First-principles data

| Compound | System | Functional | Remark | Result |
|---|---|---|---|---|
| bare W(110) surface | (diisopropylamino)silane adsorbed on a full inhibitor layer of aniline (bound by aniline → C6H6N* + ½ H2; 2.0 per nm²), less one molecule per cell,, supercell area 1.48 nm², p_gas = 10 Pa | transition-state theory on r2SCAN+rVV10 | not checked against measurements; with estimated vibrations | log10 θeq of the intact molecule at 250 °C, neglecting reactions 0.0 |
| unpassivated a-HfO2 slab without adsorbates | tetrakis(ethylmethylamido)hafnium adsorbed, supercell area 1.19 nm², p_gas = 10 Pa | transition-state theory on optB88-vdW//r2SCAN+rVV10 | not checked against measurements; crowded by its periodic images; one patch of a glass that a learned potential made; the adsorbed molecule has a nearly broken bond | log10 θeq of the intact molecule at 250 °C, neglecting reactions 0.0 |
| non-crystalline SiO2 with 4.1 surface OH groups per square nanometer | bis(cyclopentadienyl)ruthenium adsorbed on a full inhibitor layer of (dimethylamino)trimethylsilane (bound by SiMe3(NMe2) + H* → SiC3H9* + C2H7N; 2.8 per nm²), supercell area 1.45 nm², p_gas = 10 Pa | transition-state theory on HSE06-D3(BJ)//r2SCAN+rVV10 | not checked against measurements; one patch of a glass that a learned potential made; the slab has a lower form; with estimated vibrations | log10 θeq of the intact molecule at 250 °C, neglecting reactions -7.8 |
| TiN (100), bare | MoO2Cl2 adsorbed on a full inhibitor layer of benzotriazole (bound by benzotriazole → C6H4N3* + ½ H2; 5.0 per nm²), less one molecule per cell,, supercell area 1.78 nm², p_gas = 10 Pa | transition-state theory on r2SCAN+rVV10 | not checked against measurements; it binds more strongly between the inhibitors; its electronic state is in doubt; with estimated vibrations | log10 θeq of the intact molecule at 400 °C, neglecting reactions -10.1 |
| amorphous Si3N4 with 4.3 NH2 and 4.3 NH per nm² | HfCl4 adsorbed on a full inhibitor layer of hexafluoroacetylacetone (enol) (bound by Hhfac + NH2* → C5HO2F6* + NH3; 1.7 per nm²), less one molecule per cell,, 1.16 nm² cell, gas at 10 Pa | transition-state theory on r2SCAN+rVV10 | not checked against measurements; one patch of a glass that a learned potential made; the slab has a lower form; with estimated vibrations | log10 θeq of the intact molecule at 250 °C, neglecting reactions 0.0 |
| non-crystalline Al2O3 with 7.2 surface OH groups per square nanometer | MoCl5 adsorbed on a full inhibitor layer of bis(dimethylamino)dimethylsilane (bound by SiMe2(NMe2)2 + H* → SiC4H12N* + C2H7N; 1.8 per nm²), less one molecule per cell,, supercell area 1.11 nm², p_gas = 10 Pa | transition-state theory on r2SCAN+rVV10 | not checked against measurements; one patch of a glass that a learned potential made; the slab has a lower form; with estimated vibrations | log10 θeq of the intact molecule at 400 °C, neglecting reactions -1.0 |
| bare Mo(110) surface | Mo(C6H6)2 adsorbed on a full inhibitor layer of aniline (bound by aniline → C6H6N* + ½ H2; 2.6 per nm²), supercell area 1.54 nm², p_gas = 10 Pa | transition-state theory on optB88-vdW//r2SCAN+rVV10 | not checked against measurements; a structure isn't fully relaxed; with estimated vibrations | log10 θeq of the intact molecule at 250 °C, neglecting reactions -6.5 |
| bare Cu(111) surface | ethanethiol adsorbed, supercell area 0.88 nm², p_gas = 10 Pa | transition-state theory on r2SCAN+rVV10 | - | log10 θeq of the intact molecule at 250 °C, neglecting reactions -3.8 |
| bare Ru(0001) surface | trimethylaluminium adsorbed on a full inhibitor layer of acetic acid (bound by AcOH → C2H3O2* + ½ H2; 7.6 per nm²), less one molecule per cell,, supercell area 1.57 nm², p_gas = 10 Pa | transition-state theory on rev-vdW-DF2//r2SCAN+rVV10 | not checked against measurements; the inhibitors move aside, over an unknown barrier; with estimated vibrations | log10 θeq of the intact molecule at 250 °C, neglecting reactions -8.6 |
| 4H-SiC(0001) surface with each outermost Si atom capped by a single H | (dimethylamino)trimethylsilane adsorbed, supercell area 0.98 nm², p_gas = 10 Pa | transition-state theory on rev-vdW-DF2//r2SCAN+rVV10 | not checked against measurements; on the hexagonally stacked one of this polytype's two terraces | log10 θeq of the intact molecule at 250 °C, neglecting reactions -9.2 |